{"formula": "pristine Ge(100) in the p(2×2) asymmetric-dimer structure", "case": "gain peak (mostly the rock of CH3 bonded to C) in the infrared difference spectrum (after less before, reacting groups only, field normal to the surface, 20 cm-1 line width) of the step Hf(NEtMe)4 → Hf(NEtMe)3* + NEtMe*, computational cell 1.3 nm² in area", "xc": "r2SCAN+rVV10", "remark": "the product may have lower forms", "harmonic normal-mode frequency [cm⁻¹]": 1077}
{"formula": "beta-Ga2O3", "sg": "C2/m", "case": "vacancy of Ga next to interstitial H, on the Ga site with 4 O neighbours at a mean 1.84 Å, net spin 2 μB at charge +2 and 1 μB at charge +1", "xc": "DD-r2SCAN", "remark": "the same atoms are lower as another defect; one vibration describes it poorly; such values missed their lab check", "S (q = +2, from the q = +1 geometry)": 62, "effective phonon frequency ħΩ for charge state +2 in the +2/+1 configuration coordinate diagram [meV]": 23, "S (q = +1, from the q = +2 geometry)": 81, "effective phonon frequency ħΩ for charge state +1 in the +2/+1 configuration coordinate diagram [meV]": 31, "photoluminescence linewidth at 0 K for recombination of a conduction-band electron with the defect in charge state +2 [eV]": 0.51}
{"formula": "an As vacancy with added 2 H near the interface of Al2O3 on cation-terminated In0.5Ga0.5As(001)", "case": "2.0 Å into the In0.5Ga0.5As from interface 1, the upper cation-terminated (001) face of In0.5Ga0.5As against Al2O3", "xc": "hybrid DFT (HSE06)", "remark": "one site in one model; the passivant doesn't stay bonded at the defect; its depth differs with its charge", "total spin moment in charge state +5 [Bohr magnetons]": 0.00}
{"formula": "aqueous [Ni(NH3)2(H2O)4]³⁺/²⁺ couple", "xc": "r2SCAN-D4/SMD//B3LYP-D4 with no outer waters and a literature proton hydration energy", "remark": "the same calculation in ωB97M-V/SMD missed its lab check; the method's mean absolute error on like measurements is 0.26 V", "standard potential E° vs. SHE [V]": 2.15}